Computed values

We ran MACE-MPA-0+D3(BJ) (machine-learned potential) on Cu2CaGeTe4 [I-4, no. 82] and found that its formation energy is -0.3 eV per atom.

We ran HSE06 on SnSi5N8 [Pm] and found that its formation energy is -0.9 eV per atom.

When YPdAs2 [P4/nmm, no. 129] is calculated with PBEsol, the formation energy is -0.9 eV per atom.

When CH7Ga3O [P-1, no. 2] is calculated with r²SCAN+D3(BJ), the formation energy is 0.1 eV per atom.

When BaHfN2 [P4/nmm, no. 129] is calculated with vdW-DF-cx, the formation energy is -1.8 eV per atom.

When LiIn2S3I [Cm] is calculated with PBEsol, the formation energy is -0.8 eV per atom.

When Ir2PtGa3 [P4/mmm, no. 123] is calculated with PBEsol, the formation energy is -0.4 eV per atom.

When CoNi3 [I4/mmm, no. 139] is calculated with PBEsol, the formation energy is 0.0 eV per atom.

When HgGeTe [C2/m, no. 12] is calculated with AM05 (remark: doubtful: it includes the strain energy of another functional's geometry), the formation energy is 0.0 eV per atom.

When Fe3Ni2 [P4/mmm, no. 123] is calculated with LDA, the formation energy is 0.0 eV per atom.

When Cu2Se3 [Immm, no. 71] is calculated with PBEsol, the formation energy is 0.0 eV per atom.

When LaH2Cl [R-3m, no. 166] is calculated with LDA (remark: doubtful: it includes the strain energy of another functional's geometry), the formation energy is -1.4 eV per atom.

When FrK2AgAu2Sb2 [C2/m, no. 12] is calculated with PBEsol, the formation energy is -0.4 eV per atom.

We ran r2SCAN on In5AlN3P3 [P3m1, no. 156] and found that its formation energy is -0.2 eV per atom.

When Nb5Ta4Co [P4/mmm, no. 123] is calculated with PET-OMat-S (machine-learned potential), the formation energy is 0.0 eV per atom.

Measurements on AuSn4 (η, PtSn4 type, Aea2) find a formation enthalpy of -39.5 kJ/mol. We ran rSCAN on eta-AuSn4 [Ccce, no. 68] and found that its formation energy is 0.0 eV per atom.